CH2CH2I adsorbed on Mo(110) with a precoverage of 10.7 CO nm⁻², 1.12 nm² cell
functional: rev-vdW-DF2
remark: this method missed its lab check on clean surfaces
formation energy (against CH4(g), HI(g) and H2(g)): 2.12 eV

self-adatom on Ir(111) precovered with 5.8 N atoms nm⁻², 1.03 nm² cell
functional: rev-vdW-DF2
remark: this method missed its lab check on clean surfaces
formation energy (against Ir(s)): 1.90 eV
change in adsorption energy from the clean surface (positive if weaker): 0.07 eV